Calculated properties

Compound, Symmetry, Case, Functional, Result
Co₃NiCu₃Hg, #187, keeping the Co₃NiCu₃Zn lattice, PBEsol, average nearest-neighbor distance 2.427 angstrom; average of the 12 shortest interatomic distances from the Hg site 2.522 angstrom
Ba₂SrO₃, #164, -, PW91, hole effective mass m_h* harmonically averaged over directions 1.335 m₀